Calculations on a Zn atom (bonded to 4 O; to 5 O without the defect; 3.23 Å from the defect) at an O vacancy holding one H (charge +1; as H on metal; the missing O was bonded to 1 In, 1 Ga and 2 Zn; nearest metals Ga at 1.9 Å, Zn at 2.0 Å, In at 2.1 Å, Zn at 2.6 Å and Ga at 3.5 Å) in a-InGaZnO4 (cooling rate 270 K/ps) with r2SCAN (remark: such values missed their lab check; a learned potential made the glass) yield a ⁶⁷Zn NQCC (C_Q) of 25.3 MHz and a quadrupolar asymmetry parameter ηQ of 0.19.